crystal	symmetry	case	theory	strain energy E_s [meV/atom]	average of the two in-plane principal stresses (tension taken as positive) [GPa]
hexagonal WS2	P63/mmc, No. 194	-1% (0001) biaxial strain	vdW-DF-cx	3.405	-3.181